DFT results

RPBE-D3//r2SCAN+rVV10 gives acetylacetone (enol) adsorbed on hydroxylated hexagonal La2O3(0001), with 10.0 OH per nm² (coverage 0.83 per nm², reacted: split into C5H7O2 (on La) and H (on O), 1 O-H bond opened) (remark: not checked against measurements; one of several forms of this termination; the surface is metastable, as it has a lower form; other products may be lower) a reactive adsorption energy E<sub>ads</sub> vs. gas-phase adsorbate (more negative = stronger binding) of -1.47 eV.
RPBE-D3//r2SCAN+rVV10 predicts that OH adsorbed on Si(100)-(2×1), with one Cl on each dimer atom (coverage 0.85 per nm², reacted: its O on 2 Si, inserted into a surface bond, and in the surface 1 Si-Si bond opened) (remark: not checked against measurements; electrons probably enter the slab's conduction band, so it's sensitive to the cell and method; other products may be lower) has a reactive adsorption energy E<sub>ads</sub> vs. gas-phase adsorbate (more negative = stronger binding) of -2.49 eV.
rev-vdW-DF2//r2SCAN+rVV10 predicts that B2H6 adsorbed on hydroxylated rutile SnO2(110), with 4.7 terminal OH and 4.7 bridging OH per nm² (coverage 0.78 per nm², reacted: split into 2 × BH2 (on O) and H2 (unbound), 4 B-H bonds opened and 1 H-H bond formed) (remark: not checked against measurements; electrons probably enter the slab's conduction band, so it's sensitive to the cell and method; depends on the slab's thickness; other products may be lower) has a reactive adsorption energy E<sub>ads</sub> vs. gas-phase adsorbate (more negative = stronger binding) of -1.03 eV.
RPBE-D3//r2SCAN+rVV10 predicts that AlMe2(OiPr) adsorbed on bare rutile TiO2(110) (coverage 0.87 per nm², reacted: split into AlC4H10O (on O and Ti) and CH3 (on Ti), 1 Al-C bond opened) (remark: not checked against measurements; depends on the slab's thickness; counts from the monomer, though the vapour can be largely dimers; other products may be lower) has a reactive adsorption energy E<sub>ads</sub> vs. gas-phase adsorbate (more negative = stronger binding) of -2.57 eV.
r2SCAN+rVV10 predicts that NEt3 adsorbed on Ru(0001), with a full layer of H in fcc hollows (coverage 0.99 per nm², reacted: C6H16N (with H from the surface, unbound)) (remark: not checked against measurements; other products may be lower) has a reactive adsorption energy E<sub>ads</sub> vs. gas-phase adsorbate (more negative = stronger binding) of -0.82 eV.
ωB97M-V//r2SCAN+rVV10 predicts that SiMe2Cl2 adsorbed on bare α-Al2O3(0001) (coverage 0.73 per nm², reacted: split into SiC2H6Cl (on O) and Cl (on Al), 1 Si-Cl bond opened) (remark: not checked against measurements; other products may be lower) has a reactive adsorption energy E<sub>ads</sub> vs. gas-phase adsorbate (more negative = stronger binding) of -2.18 eV.
ωB97M-V//r2SCAN+rVV10 gives GaMe3 adsorbed on bare amorphous InGaZnO4 (coverage 0.86 per nm², reacted: split into GaC2H6 (on O) and CH3 (on Ga), 1 Ga-C bond opened) (remark: not checked against measurements; one small patch, and a learned potential made the glass; other products may be lower) a reactive adsorption energy E<sub>ads</sub> vs. gas-phase adsorbate (more negative = stronger binding) of -2.75 eV.
rev-vdW-DF2 predicts that SiMe3F adsorbed on bare Co(0001) (coverage 1.19 per nm², reacted: split into SiC2H6F (on Co) and CH3 (on Co), 1 Si-C bond opened) (remark: the same calculation in r2SCAN+rVV10 missed its lab check; other products may be lower) has a reactive adsorption energy E<sub>ads</sub> vs. gas-phase adsorbate (more negative = stronger binding) of -0.75 eV.